DFT results

We ran r²SCAN on Zr₃Ga₇ (space group C2/m) and found that its distance between nearest gallium atoms is 2.73 Å and its nearest-neighbour Zr–Ga distance is 2.77 Å.